DFT results

O-Al-Hf glass (25 at.% Al and 12.5 at.% Hf, balance O), Nb incorporated on the Hf site (NbHf), avg. over sites
functional: HSE
remark: this method failed its lab check; a learned potential made the glass
effective Hubbard U in charge state 0: 1.00 eV

O-Ta glass (28.6 at.% Ta, balance O), Bi incorporated on the Ta site (BiTa), avg. over sites
functional: HSE
remark: this method failed its lab check; a learned potential made the glass; only 1 of 6 sites gave a value
effective Hubbard U in charge state -1: -0.98 eV
effective Hubbard U in charge state -2: 3.81 eV